First-principles data

Compound; Space group; Theory; Remark; Result
KEu2InS4; I-42m; PBEsol; -; f-electron excitation energy to the unoccupied bands in the Hubbard-I approximation 2.0 eV
K2LiInF6; Fm-3m; an optimally tuned hybrid (PBE-based); -; "tuned percentage of short-range HF exchange 42.2 %; second central moment of the Wannier function used in the tuning procedure 0.65 Å²"
CsTl₂NbS₄ (cesium thallium niobium sulfide); I-42m; HSE06; -; computed band-gap energy 3.2 eV
intermetallic Cs₂HgSn; P-4m2; r2SCAN; -; ΔE_f -0.3 eV atom⁻¹
CsMn₂P₂ (cesium manganese phosphide); I4/mmm; r2SCAN+rVV10; -; ΔE_f -0.7 eV atom⁻¹
Bi2 Ca2 Cl5 Te1; R-3m; r2SCAN+rVV10; -; "calculated density 4.48 g/cm3; energy relative to competing phases 31 meV/atom; cohesive energy 3.73 eV atom⁻¹"
Ba2Cu3O4Br2; I4/mmm; r2SCAN; -; ΔE_f -1.7 eV atom⁻¹
LiHoO₂ (lithium holmium oxide); P3m1; HSE06; 4f levels left out; computed E_g (direct) 6.25 eV
LiMnAs (lithium manganese arsenide); P4/nmm; HSE06; -; computed band-gap energy 1.4 eV
NiF3; R-3; r2SCAN; -; "calculated density 4.52 g/cm3; cohesive energy 3.77 eV atom⁻¹"
AgNi₄O₅ (silver nickel oxide); C2/m; r2SCAN; -; "calculated density 7.27 g/cm3; cohesive energy 4.47 eV atom⁻¹"
Cs2Bi4OF12; F-43m; HSE06; -; computed E_g (direct) 5.63 eV